Simulation summary

With r2SCAN, we obtain for Y2ScZn6Al6 [Fmmm, orthorhombic] (uniaxial [001] strain of -1.2%) a d_max from Y to its first coordination shell of 3.415 angstrom and a mean strain normal to the load axis of 0.245 %.